Calculated properties

| Crystal | Symmetry | Case | Method | Remark | Result |
|---|---|---|---|---|---|
| monoclinic Cr₃CoTe₈ | C2/m | sheet, 1 layer | r²SCAN+rVV10 | - | vacuum work function 5.43 eV |
| trigonal CoAuAgSn₂ | P3m1 | (112̄0) face, 4.3 Å film | DFT-LDA | - | near-Fermi-level density of states (DOS, window half-width ≈ 0.2 eV) 0.706 states/eV per atom; maximum atom-resolved spin moment 0.381 Bohr magnetons |
| C15 NbCr₂ | Fd3̄m | Mg_Nb, 1 in 8 | r²SCAN+rVV10 | - | near-Fermi-level density of states (DOS, window half-width ≈ 0.4 eV) 0.777 states/eV per atom |
| Hf3Ti3AlIn | Pmm2 | - | PET-OMAD-S (machine-learned potential) | - | Hf₃Ti₃Al₂–Hf₃Ti₃In₂ mixing energy (Pmm2 endmembers as reference) 10.64 meV/atom |
| orthorhombic MgAg₂Ga₅ | Pbam | V_Ga× (next to 4 Ag, 6 Ga and 2 Mg), 32-atom cell | GGA-PBEsol | - | average outward breathing displacement of the defect's nearest neighbours -0.136 Å; maximum change in position of a host atom 0.848 Å |
| Ge5S2Se2Te | R3m | - | PET-OMat-S (machine-learned potential) | - | Voigt–Reuss–Hill shear modulus 19.68 GPa; E_VRH 49.55 GPa; elastic stiffness c11 80.01 GPa; elastic stiffness c12 24.92 GPa; elastic stiffness c13 25.41 GPa; elastic stiffness c33 31.58 GPa |
| monoclinic AlGa₂Si₃P₃ | Cm | - | r²SCAN+D4 | - | enthalpy of formation -0.36 eV atom⁻¹ |
| rhombohedral Cs₄KLiFe₂F₁₂ | R3̄m | Pb_Fe, 1 in 4 | HSE | doubtful | calculated maximum bandgap in the neighbourhood of the Fermi energy 2.046 eV |